crystal, space group, system, theory, remark, E_f [eV]
Ta2CN, P-6m2, "C_N^{0} center, 32-atom supercell, referenced to the pure elements", vdW-DF-C09, doubtful: it includes the strain energy of another functional's geometry, 2.6
InBr, Cmcm, "Li_i^{0} center, 24-atom cell, Br-rich growth conditions", PET-OMat-S (machine-learned potential), -, -0.7
Hf5Co2Au, I4/mcm, "neutral Au-on-Co antisite, 32-atom cell, from the pure elements", SevenNet-l3i5 (machine-learned potential), -, 0.2
Ga4Al3As7, Imm2, "Al_Ga^{0} center (site 1 of 4), 28-atom supercell, referenced to the pure elements", DFT (LDA), doubtful: it includes the strain energy of another functional's geometry, -0.3
Cs2SeCl6, Fm-3m, "V_Se^{0} center, 36-atom supercell, referenced to the pure elements", vdW-DF2, doubtful: it includes the strain energy of another functional's geometry, 4.6
BaMg2AgGe, I4mm, "V_Ge^{0} center, 25-atom supercell, referenced to the pure elements", vdW-DF-cx, doubtful: it includes the strain energy of another functional's geometry, 2.0
CuIn3As2Se2, P-4m2, "Cu_As^{0} center, 32-atom supercell, referenced to the pure elements", SG4, -, 2.4
SrRu2BGe2, P4/mmm, "neutral C interstitial, 24-atom cell, from the pure elements", hybrid DFT (HSE06), doubtful: it includes the strain energy of another functional's geometry, 1.8